RPA@r2SCAN predicts that ordered Al₀.₅Ga₀.₅N [Cmmm] has an energy of mixing ΔE_mix (reference states: GaN and AlN, both in space group P42/mnm) of 7.074 meV per atom.